[r²SCAN-D4/SMD//B3LYP-D4 with 12 explicit outer waters] combined e⁻ and H⁺ addition to [VO2F3]²⁻ forming [VOF3(OH)]²⁻ in aqueous solution (remark: the method's mean absolute error on like measurements is 0.30 V): standard half-cell reduction potential versus SHE = 0.27 V
[LAK on r²SCAN geometries] amorphous Ga-Zn oxide (Ga:Zn = 1:5), O atom (neighbours Ga at 1.81 Å (which has 4 O), Ga at 1.86 Å (3 O), Zn at 1.98 Å (4 O); 3.56 Å from the defect) at an O vacancy holding one H (charge 0; as H on metal; the missing O was bonded to 1 Ga and 3 Zn; nearest metals Zn at 1.6 Å, Ga at 1.9 Å, Zn at 2.3 Å, Zn at 2.3 Å and Ga at 3.2 Å) (remark: a learned potential made the glass; it may ionize in a larger cell; this form is never the stable one in HSE06): atomic s spin population ρs in the PAW sphere = 0.007 electrons, p contribution to the atom's net spin in its projector augmented-wave (PAW) sphere = 0.051 electrons
[DFT-r2SCAN] a Ga vacancy near the interface of pseudomorphic Al0.25Ga0.75N on GaN(0001), 1.6 Å into the GaN from interface 2, the N face, (000-1), of GaN against Al0.25Ga0.75N, at a site bonded to 4 N (remark: one site in one model; the same calculation in HSE06 missed its lab check): (0/-1) charge transition level above the VBM of GaN = 0.90 eV, (-1/-2) charge transition level above the VBM of GaN = 1.33 eV, (-2/-3) charge transition level above the VBM of GaN = 1.75 eV
[r²SCAN with half a core hole] amorphous InZnO_x (In/Zn = 1/2), mean spectrum of 8 random O atoms, defect-free, quenched sample 3, 1 eV broadening, energy scale calibrated to ZnO's measured peak (remark: such values missed their lab check; a learned potential made the glass): oxygen K-edge photoabsorption onset (defined by σ reaching 0.25 Mb) = 531.60 eV, O K-edge absorption centroid position in the 528–548 eV window = 538.74 eV, photon energy of the 1st of 2 absorption maxima at the oxygen K edge = 534.3 eV, O K-edge absorption peak energy (2nd of 2 peaks) = 538.1 eV
[HSE06 on r²SCAN geometries] amorphous Ga2O3, O atom (of a hydroxyl; neighbours Ga at 1.86 Å (which has 4 O), Ga at 1.95 Å (5 O); H at 1.009 Å; 1.01 Å from the defect) at interstitial H (charge +1; as a hydroxyl; nearest metals Ga at 2.4 Å, Ga at 2.4 Å, Ga at 2.6 Å, Ga at 2.7 Å and Ga at 3.4 Å) (remark: such values missed their lab check; a learned potential made the glass): nuclear quadrupole coupling constant C_Q of ¹⁷O = 5.61 MHz, electric-field-gradient (EFG) asymmetry η = 0.56
[DFT-HSE06] ZrO2:Si,Ce (3.12 and 3.12 cat%, respectively) in the monoclinic P21/c phase, stress-free, one quasi-random Zr30SiCeO64 cell (remark: not checked against measurements): shortest cell edge in the pseudocubic setting = 5.173 Å, pseudocubic lattice parameter bpc, with apc ≤ bpc ≤ cpc = 5.176 Å, longest edge of the pseudocubic cell = 5.359 Å
[optB88-vdW//rev-vdW-DF2] reaction CNH* → CN* + H* on Si-terminated IrSi(011) (axes b < a < c) precovered with 15.3 Si per nm², 1.57 nm² cell (remark: the same calculation in rev-vdW-DF2 missed its lab check on clean surfaces' barriers; the surface itself rearranges; an adsorbed state may be short-lived; the barrier may be far too high, as the path may not begin at the reactant's lowest pose; the layer is metastable): activation energy from the adsorbed reactant = 1.12 eV
[DD-RSH-CAM] normal spinel Al2MgO4, potassium interstitial defect (K(i)) (remark: this charge state isn't settled): d_min(K–O), q = +1 = 2.09 Å, d_min(K–O), q = -1 = 2.21 Å
[r²SCAN on HSE06 geometries] m-HfO2, lanthanum at the hafnium position adjacent to zirconium at the hafnium position (LaHf–ZrHf), charge +1, spin 1, about C1 symmetry, nucleus: O with 2 Hf at 2.05 to 2.11 Å, 1 O at 2.10 Å and 1 La at 2.34 Å, 3.36 Å from the atom with the most spin: ¹⁷O quadrupolar coupling constant CQ = -7.37 MHz, atomic spin population (Voronoi partitioning) = 0.462 electrons
[r²SCAN+rVV10] SiH3(NMe2) adsorbed on hydroxylated tetragonal SrTiO3(001), SrO-ended, with 3.3 OH that bridge two Sr and 3.3 lattice OH per nm², coverage 0.83 per nm², intact (remark: the real surface's reconstruction is left out; the surface is metastable, as it has a lower form; a bond of the surface opens): largest C-N bond length change upon adsorption = 0.011 Å
[HSE06 on r²SCAN geometries] amorphous InZnO_x (In/Zn = 2/1), Zn atom (bonded to 4 O; 3.92 Å from the defect) at an O vacancy holding one H (charge -1; as H on metal; the missing O was bonded to 2 In and 1 Zn; nearest metals In at 1.4 Å, In at 2.0 Å, Zn at 3.1 Å, Zn at 3.2 Å and In at 3.7 Å) (remark: such values missed their lab check; a learned potential made the glass; metals trap two of the electrons, and in HSE06 such forms are almost never as stable as charge +1; includes a lasting rearrangement of the glass): nuclear quadrupole coupling constant C_Q of ⁶⁷Zn = -20.2 MHz
[DFT-HSE06] cubic BAs, arsenic vacancy (VAs), net spin 0 μB at charge +1 and 1 μB at charge 0 (remark: the same atoms are lower as another defect): (+/0) charge transition level above the VBM = 0.86 eV, (+/0) charge transition level below the CBM = 0.96 eV
[DFT-r2SCAN] Ge dangling bond back-bonded to three O atoms near the GeO2/Ge(001) interface, 3.7 Å into the amorphous GeO2 from interface 2, total charge 0, reaction: Ge• + HF → Ge-F + H (remark: one path at one site in one model; only H's modes are counted; not checked against measurements): zero-point energy correction to the forward activation energy, with hydrogen = -0.210 eV, zero-point energy correction to the forward activation energy, with deuterium = -0.149 eV, zero-point contribution to the barrier of the back reaction with hydrogen = 0.021 eV, ZPE correction to the reverse activation energy (D) = 0.015 eV, ZPE correction to the reaction energy (H) = -0.231 eV, ZPE correction to ΔE_rxn with D in place of H = -0.164 eV
[r²SCAN+rVV10] N2H4 on the fully Si–Cl terminated Si(111) surface, coverage 0.87 per nm², intact: closest nonbonded contact between adsorbate H and surface Cl = 2.81 Å, largest N-H bond length change upon adsorption = 0.002 Å, largest change in d(N–N) from the free to the adsorbed molecule = -0.001 Å
[TASK] N on O's site near the interface of amorphous HfO2 on amorphous InGaZn4O7, 4.0 Å into the amorphous InGaZn4O7 from interface 2, at a site bonded to 1 Ga + 2 Zn (remark: one site in one model; includes a wider rearrangement of the stack; not converged with the cell's size; an unsure charge correction; the same calculation in HSE06 missed its lab check): U_eff = E(q+1) + E(q−1) − 2E(q) at q = +4 = -1.13 eV
[PBEsol on r²SCAN+rVV10 geometries] erbium- and fluorine-doped TiO2 anatase (1 Er in place of titanium and 1 F in place of oxygen in 16 formula units), lowest arrangement found, stress-free, space group Pm, the ideal anatase cell's axes a ≤ b (remark: not checked against measurements): average a-axis dynamical effective charge of titanium = 6.30 e, site-averaged b-axis Born effective charge of titanium = 6.43 e, mean Born effective charge Z*cc of Ti = 5.60 e, average a-axis dynamical effective charge of erbium = 3.72 e, site-averaged b-axis Born effective charge of erbium = 4.53 e, mean Born effective charge Z*cc of Er = 4.20 e
[ωB97X-D3(BJ)] an intermediate of the gas-phase insertion ScBr3 + SiF2 → Sc(SiBrF2)Br2, singlet, with both the old and the new bonds: ΔS(298 K, 1 bar) relative to separated reactants = -153.8 J/(mol K), scandium–fluorine interatomic distance (shorter additional reactant–reactant bond) = 2.18 Å, Mayer BO (Sc-F, shorter additional reactant–reactant bond) = 0.28, Sc···F separation in the longer of the additional bonds joining the reactants = 2.37 Å, bond order (Mayer) of the longer extra scandium–fluorine bond joining the two reactants = 0.20, net charge of the first reactant fragment from Hirshfeld population analysis = -0.03 e
[PBEsol ΔSCF on r²SCAN+rVV10 geometries] amorphous SiO2 with 4.1 OH per nm², C atom (in a molecule with no bond to the surface; bonded to N and 3 C) of intact adsorbed tBuNH2, coverage 0.69 per nm² (remark: not checked against measurements; one small patch, and a learned potential made the glass; the surface is metastable, as it has a lower form; at best metastable, as a reacted form is lower): core-level C 1s binding-energy shift (relative to C bonded to N and 3 C in gaseous tBuNH2) = -0.09 eV
[DFT-r2SCAN] antimony at the coincidence-lattice interface of copper (111) with the nitrogen-terminated (111) face of TiN, most stable site, one solute atom per 0.66 nm², matched at 4:3 surface cells, rotated by 30°, TiN strained by -2.4% and -2.4% (remark: an idealized interface, with no sites tried inside the TiN): nearest Cu neighbour distance from the Sb solute = 2.53 Å, Bader charge of the Sb solute = 0.11 e, atomic volume of the Sb solute (Voronoi) = 12.6 Å³
[rev-vdW-DF2//r²SCAN+rVV10] clean (111) surface of Cu, reaction Cu(acac)2 → Cu(acac)* + acac* (dissociative adsorption), 0.88 nm² cell (remark: r2SCAN+rVV10 missed its lab check on barriers; crowded by its periodic images): transition-state energy relative to the adsorbed state = 0.17 eV, apparent activation energy (TS relative to the separated reactants) = -1.27 eV, ΔE‡_rev = 0.50 eV, overall energy barrier (largest rise from any state to a later one) = 0.17 eV
[r²SCAN+rVV10//rev-vdW-DF2] Ni(acac)2 adsorbed on Al/Ni-terminated NiAl(110) precovered with 7.3 CH3 per nm², 1.64 nm² cell, acac: acetylacetonate (remark: a rough estimate, and no saddle): molecular penetration barrier of the covering layer, gas-phase reference = -0.02 eV
[LAK ΔSCF on r²SCAN geometries] amorphous GaZnO_x (Ga/Zn = 5/1), O atom (of a hydroxyl; neighbours Ga at 1.90 Å (which has 4 O), Zn at 1.97 Å (4 O); H at 1.032 Å; 1.03 Å from the defect) at interstitial H (charge +1; as a hydroxyl; nearest metals Ga at 2.3 Å, Zn at 2.3 Å, Ga at 2.7 Å, Ga at 3.0 Å and Ga at 3.6 Å) (remark: a learned potential made the glass; without the cell's charged background, about 0.2 eV higher per unit of positive charge): XPS chemical shift ΔEb of the O 1s level relative to its mean in the defect-free film = 0.71 eV
[r²SCAN + T-matrix and Boltzmann transport] diamond-cubic Ge (Fd-3m, No. 227), substitutional iridium (IrGe), charge -1, no free-carrier scattering (remark: this method missed its lab check on dopants that give free carriers; rough, as its electronic state depends on the k-points): κL at 300 K with 1 × 10¹⁷ defects/cm³ = 59.2 W/m-K, lattice thermal conductivity at 300 K for a defect concentration of 1 × 10¹⁸ cm⁻³ = 54.6 W/m-K, κL at 300 K with 1 × 10¹⁹ defects/cm³ = 41.5 W/m-K, 300 K lattice thermal conductivity at a defect density of 1E20 cm-3 = 20.0 W/m-K, κph (T = 300 K, n_def = 1 × 10²¹ cm⁻³) = 5.49 W/m-K
[r²SCAN on PBEsol geometries] cubic AlNi3 (Pm-3m, No. 221), disorder due to antisite defects, long-range order parameter 0.00, where 1 is ordered and 0 random, begun with parallel moments (remark: any ferromagnetism of this host is weak, and may not be real; this functional tends to overestimate metals' moments): g(EF), electronic density of states per atom at the Fermi level = 0.86 states/(eV atom), excess energy per atom over the defect-free crystal = 0.136 eV atom⁻¹
[DFT-r2SCAN] amorphous In-Ga-Zn oxide (In:Ga:Zn = 1:1:2), Zn atom (neighbours O at 1.92, 1.95, 2.02 and 2.17 Å; nearest metal Ga at 2.75 Å; 2.46 Å from the defect) at interstitial H (charge +1; as a hydroxyl; nearest metals Zn at 2.5 Å, Zn at 2.5 Å, In at 2.7 Å, In at 2.7 Å and In at 2.7 Å) (remark: not checked against measurements; a learned potential made the glass; includes a lasting rearrangement of the glass; without the cell's charged background, about 0.2 eV higher per unit of positive charge; with the core hole its sign may differ): initial-state Zn 1s core-level binding energy shift relative to the Zn average in the defect-free film = -0.10 eV, initial-state ΔBE(Zn 1s) vs. the same atom without the defect = 0.61 eV
[LAK on r²SCAN geometries] a-InGaZnO4 (low density, 4.75 g/cc), H atom (neighbours In at 1.76 Å (which has 4 O), Zn at 1.93 Å (3 O); nearest O at 2.67 and 2.92 Å) at an O vacancy holding one H (charge 0; as H on metal; the missing O was bonded to 1 In, 1 Ga and 1 Zn; nearest metals In at 2.1 Å, Zn at 2.1 Å, Ga at 3.0 Å, Ga at 3.5 Å and Zn at 3.7 Å) (remark: a learned potential made the glass; this form is never the stable one in HSE06): atomic s spin population ρs in the PAW sphere = 0.001 electrons
[RPBE on rescaled r²SCAN geometries] TiAl (P4/mmm), interstitial Br, under 1 bar each of HBr and H2, if no compound forms (remark: not checked against measurements; run without spin, though r2SCAN would give the crystal moments): base-10 logarithm of the solid solubility of bromine at 100 °C in atoms per matrix atom = -65.9, base-10 logarithm of the solid solubility of bromine at 400 °C in atoms per matrix atom = -39.0, base-10 logarithm of the solid solubility of bromine at 800 °C in atoms per matrix atom = -26.4
[rev-vdW-DF2] H solute at the Mo(110)∥BLG coincidence-lattice interface, one solute atom per 1.12 nm², matched at 16:22 surface cells, rotated by 6.2°, graphene strained by -0.1% and -2.6% (remark: the same calculation in r2SCAN missed its lab check; an idealized interface, with no sites tried inside the graphene): Rice-Wang work-of-separation change ΔW_sep per segregated atom ending up on the exposed graphene (positive if strengthening) = 1.60 eV
[HISS] an O dangling bond (backed by three Hf) near the interface of amorphous HfO2 on monolayer MoS2, 1.4 Å into the amorphous HfO2 from interface 2, total charge 0, reaction: O-H + H′2 → O-H′ + HH′ (remark: one path at one site in one model; not checked against measurements): reaction energy = 0.00 eV
[TASK] indium substituting for hafnium near the interface of amorphous HfO2 on amorphous In2O3, 0.4 Å into the amorphous HfO2 from interface 1, at a site bonded to 6 O (remark: one site in one model; a metastable level in HSE06; involves a charge at which the stack's own anions bond to each other; the same calculation in HSE06 missed its lab check): +1/0 CTL referenced to the VBM of amorphous In2O3 = 0.70 eV
[PBE0-D3(BJ)//ωB97X-D3(BJ)] gas-phase adduct of Zr(NH2)Cl3 with NH3 preceding protonolysis to Zr(NH2)2Cl2 and HCl, singlet (remark: not checked against measurements): enthalpy relative to the separated reactants at 298 K = -83.7 kJ mol⁻¹
[DFT-HSE06] cubic Sc2O3 (Ia-3, No. 206), magnesium at the scandium position adjacent to magnesium at the scandium position (MgSc–MgSc), in its lowest form at each charge (remark: not checked against measurements): lowest eigenvalue of the elastic dipole tensor in charge state 0 (positive for lattice expansion) = -8.8 eV, middle principal value of the elastic dipole tensor Pij at q = 0 (positive = expands the crystal) = -1.0 eV, maximum eigenvalue of the elastic dipole tensor Pij for q = 0 (positive = expansive) = 3.3 eV